DFT results

When a Si dangling bond (backed by three Si, a centre of the Pb family) near the interface of SiO₂ on (001) silicon (model 2) (depth in Si = 1.3 Å, relative to interface 2) is calculated with DFT-HSE06 (remark: one site in one model; this method failed its lab check), the ε(0/-1) − E_VBM, Si is 0.72 eV, the Ec − E(0/-1), Si is 0.41 eV, the (0/-1) charge transition level above the a-SiO₂ VBM is 4.45 eV and the CTL (0/-1) depth below the a-SiO₂ CBM is 3.02 eV.